With r²SCAN, we obtain for rhombohedral O12 Ra3 Sr1 W2 Zn2 [R3m] an energy above hull of 31 meV/atom, a cohesive energy of 5.58 eV/atom, a density of 8.85 g/cm³ and a formation energy with spin-orbit coupling of -2.614 eV/atom.
With r2SCAN+U, we obtain for monoclinic Mo1 Nb2 O6 [P2/c] a bulk over shear modulus of 2.09, a longitudinal sound speed of 7.24 km/s, a transverse sound speed of 3.92 km/s, a mean sound speed of 4.37 km/s, a Debye temperature of 570 K and a minimum lattice thermal conductivity of 1.6 W/(m K).
With r²SCAN, we obtain for Sc2ZnAl9 [P4/mmm] a unscreened plasma energy of free electrons of 5.41 eV, a least unscreened plasma energy over polarisations of 4.17 eV, a lowest plasmon of 15.50 eV, a plasmonic quality −ε1/ε2 at 633 nm of 0.45, a sunlight absorbed by an opaque piece of 29 % and a daylight through a 10 nm film of 11 %.
Calculations on CsMo3Te3 [P63/m] with r2SCAN+rVV10 yield an absorption of a small sphere in water (400 to 700 nm) of 6.8 μm²/μm³ and an absorption of a small sphere in water (700 to 1350 nm) of 1.5 μm²/μm³.
Calculations on hexagonal FeCm$_4$OS$_6$ [P6$_3$mc] with HSE yield a calculated least direct gap of 2.59 eV and a calculated band gap with spin-orbit coupling of 2.49 eV.
Calculations on tetragonal ordered Hg$_{0.5}$Cd$_{0.5}$At$_2$ [P$\bar{4}$m2] with r2SCAN+rVV10 shifted to the HSE06 gap yield a calculated onset above band gap of 0.05 eV, an onset of direct absorption at 10 per μm of 2.65 eV, a direct absorption at 589 nm of 4.3 per μm and an efficiency of an ideal solar cell 0.5 μm thick by direct absorption of 29.3 %.
With r²SCAN, we obtain for tetragonal Pt9 Sb1 Zn2 [P4/mmm] an electrons per atom (filled shells, Pt 5d) of 9.0, a band centre from the Fermi level (filled shells, Pt 5d) of -3.36 eV, an electrons per atom (filled shells, Zn 3d) of 10, a band centre from the Fermi level (filled shells, Zn 3d) of -7.05 eV, an electrons per atom (filled shells, Sb 5s) of 1.7 and a band centre from the Fermi level (filled shells, Sb 5s) of -9.91 eV.
Calculations on monoclinic Ag1 O4 Se1 [C2/c] with r²SCAN yield an elastic constant (C46) of 2.2 GPa.